crystal, system, method, remark, core-level As 3d binding-energy shift (relative to the perfect crystal) [eV]
CuAu-type InGaAs2, "palladium on the gallium site, In and Ga in alternate (001) planes (the real alloy is mostly random), charge -1, atom: As with 1 Ga at 2.42 Å, 1 Pd at 2.44 Å and 2 In at 2.63 Å, 2.4 Å from the defect", PBEsol ΔSCF on r²SCAN geometries, "such values missed their lab check; one k-point can split like atoms by about 0.3 eV; less sure, as charge may have moved towards the hole", -0.34
cubic GaAs, "carbon on the arsenic site neighboring an arsenic-on-gallium antisite defect, charge -1, atom: As with 1 C at 2.05 Å and 3 As at 2.64 to 2.72 Å, part of the defect", HSE06 ΔSCF on r²SCAN geometries, such values missed their lab check; one k-point can split like atoms by about 0.3 eV, 0.61